Simulation summary

cesium telluride in #62 by r2SCAN+rVV10 => magnetic moment per atom 0.00 μB/atom
TiMoC2 in #160 by r2SCAN meta-GGA => mass density 6.79 g/cm3, signed distance to the hull of all other phases (positive above) 53 meV/atom, cohesive energy 6.96 eV/atom, DOS at EF 0.05 per eV per atom
BaSrMg2Ta2N6 in #11 by HSE06 hybrid DFT => theoretical minimum direct energy gap 2.75 eV
beta-magnesium molybdate by r2SCAN+rVV10 => magnetic moment per atom 0.00 μB/atom
Hf12O23 in #1 by r2SCAN meta-GGA => V/N 14.3 A^3/atom
Bi2Ni2Co6Sn11Te11 in P-1 by r2SCAN meta-GGA => mass density 7.67 g/cm3, signed distance to the hull of all other phases (positive above) 33 meV/atom, cohesive energy 3.40 eV/atom, DOS at EF 0.20 per eV per atom
Rh15IrAs8 in P-42m by r2SCAN meta-GGA => magnetic moment per atom 0.00 μB/atom
YHf2Zr10C8O8 in #12, He_i center by r2SCAN meta-GGA => Eb of one added He atom -0.26 eV, ΔV on adding one He atom 2.5 Å3, change in the cell's net magnetic moment due to a single helium interstitial 0.00 Bohr magnetons
Zn2NiRe2TeO14 in #163 by HSEsol => theoretical band-gap energy (incl. SOC) 2.97 eV, mass density 5.95 g/cm3, signed distance to the hull of all other phases (positive above) 77 meV/atom
Mg3Ta2Mo2Si2N10 in #164, ISPIN = 1 by r2SCAN meta-GGA => V/N 10.2 A^3/atom
BiAlO3 in #14 by r2SCAN+rVV10 => V/N 14.3 A^3/atom
LiSr2AsSe in P63/mmc by r2SCAN+rVV10 => shear modulus 34 GPa, modulus of elasticity 82 GPa